Crystal & Space group & Case & Method & Computed direct band gap [eV] \\
\hline
rhombohedral PbK$_2$GeBr$_6$ & R3 & 3 GPa & DD-RSH-CAM & 2.993 \\